Compound  Symmetry  System  Method  Bond length r(C–Ge) in the defect centre [Å]
alpha-alumina  R-3c, #167  C$_{\mathrm{O}}$-Ge$_{\mathrm{Al}}$ associate, C1 geometry, q = +1  HSE06 at r2SCAN's lattice  1.861